Computed values

low-density non-crystalline InGaZnO4 (mass density 4.75 g/cm³), O atom (neighbours Ga at 1.82 Å (which has 4 O), Ga at 1.83 Å (4 O); 3.11 Å from the defect) at an O vacancy (charge 0; the missing O was bonded to 2 In, 1 Ga and 1 Zn; nearest metals Ga at 2.0 Å, Zn at 2.5 Å, In at 2.6 Å, In at 2.9 Å and Zn at 3.3 Å) | LAK with a full core hole on r2SCAN geometries (remark: such values missed their lab check; a learned potential made the glass) | O K-edge onset energy relative to that of the same atom in the defect-free cell -0.76 eV | shift of the intensity-weighted mean energy of the O K-edge absorption vs. the same atom with the defect absent 0.01 eV
amorphous indium-zinc oxide (2:1 In:Zn), O atom (of those within 4 Å) whose 1s level changes most at an O vacancy (charge +2) | LAK with a full core hole on r2SCAN geometries (remark: such values missed their lab check; a learned potential made the glass; some sites aren't minima in HSE06; some sites include a lasting rearrangement of the glass) | mean change in the oxygen K-edge X-ray absorption onset energy of the same atom on introducing the defect (35 sites) -0.26 eV | minimum signed shift among 35 sites of the O K-edge NEXAFS onset from that of the same atom in the defect-free cell -1.45 eV | O K-edge absorption onset shift relative to the same atom without the defect, maximum over 35 sites 0.43 eV | 1σ scatter of the energy shift of the O K-edge XAS onset over 35 sites 0.38 eV | average defect-induced shift in the oxygen K-edge absorption onset over the 4 sites with 2 In and 1 Zn bonded neighbours, each referenced to the same atom without the defect -0.26 eV | average defect-induced shift in the oxygen K-edge absorption onset over the 3 sites with 2 In and 2 Zn bonded neighbours, each referenced to the same atom without the defect -0.22 eV
amorphous gallium-zinc oxide (2:1 Ga:Zn), O atom (neighbours Ga at 1.85 Å (which has 4 O), Ga at 1.92 Å (4 O), Ga at 1.96 Å (5 O); 2.21 Å from the defect) at an O vacancy (charge +2; the missing O was bonded to 3 Ga; nearest metals Ga at 2.0 Å, Ga at 2.2 Å, Ga at 2.4 Å, Zn at 3.1 Å and Ga at 3.1 Å) | LAK with a full core hole on r2SCAN geometries (remark: such values missed their lab check; a learned potential made the glass) | O K-edge onset energy relative to that of the same atom in the defect-free cell 0.40 eV | shift of the intensity-weighted mean energy of the O K-edge absorption vs. the same atom with the defect absent -0.17 eV
amorphous indium-zinc oxide (1:5 In:Zn), O atom (of a hydroxyl; neighbours Zn at 1.97 Å (which has 5 O), Zn at 2.03 Å (5 O), Zn at 2.10 Å (5 O); H at 0.969 Å; 0.97 Å from the defect) at interstitial H (charge +1; as a hydroxyl; nearest metals Zn at 2.4 Å, Zn at 2.5 Å, Zn at 2.6 Å, Zn at 2.6 Å and Zn at 2.7 Å) | r2SCAN with half a core hole (remark: such values missed their lab check; a learned potential made the glass; includes a lasting rearrangement of the glass) | O K-edge onset energy relative to that of the same atom in the defect-free cell 1.74 eV | shift of the intensity-weighted mean energy of the O K-edge absorption vs. the same atom with the defect absent 1.75 eV
amorphous indium-gallium oxide (1:1 In:Ga), O atom (of a hydroxyl; neighbours In at 2.11 Å (which has 5 O), In at 2.12 Å (6 O); H at 0.973 Å; 0.97 Å from the defect) at interstitial H (charge +1; as a hydroxyl; nearest metals In at 2.7 Å, In at 2.7 Å, In at 2.8 Å, Ga at 3.0 Å and Ga at 3.4 Å) | r2SCAN with a full core hole (remark: such values missed their lab check; a learned potential made the glass) | O K-edge onset energy relative to that of the same atom in the defect-free cell 2.34 eV | shift of the intensity-weighted mean energy of the O K-edge absorption vs. the same atom with the defect absent 0.95 eV
a-InGaZnO (In:Ga:Zn = 3:2:1), O atom (of a hydroxyl; neighbours Ga at 1.92 Å (which has 4 O), In at 2.17 Å (6 O), In at 2.46 Å (6 O); H at 0.998 Å; 1.0 Å from the defect) at interstitial H (charge +1; as a hydroxyl; nearest metals Ga at 2.5 Å, In at 2.6 Å, Ga at 2.6 Å, In at 2.7 Å and In at 2.8 Å) | r2SCAN with a full core hole (remark: such values missed their lab check; a learned potential made the glass) | O K-edge onset energy relative to that of the same atom in the defect-free cell 2.34 eV | shift of the intensity-weighted mean energy of the O K-edge absorption vs. the same atom with the defect absent 1.09 eV